First-principles data

1. Sb2AlP3 in Cc, on the lattice of In2AlP3: DFT-PBEsol average nearest-neighbor distance 2.454 Å, mean Sb-site bond distance (CN = 4) 2.690 Å